Calculations on the (20$\bar{2}$1) facet of zirconium osmium aluminum silicide (Zr$_3$Os$_3$AlSi$_2$) (space group P$\bar{6}$2m) with r²SCAN yield a surface energy of 2.33 J/m². Calculations on the (105) facet of tantalum arsenide (space group I4$_1$md) with r²SCAN yield a surface energy of 2.08 J/m². With r²SCAN, we obtain for the (110) facet of Zr$_4$PtGa$_3$ intermetallic (space group Imm2) a surface energy of 1.70 J/m². With r²SCAN, we obtain for the (111) facet of tellurium trioxide (space group Fddd) a surface energy of 0.48 J/m².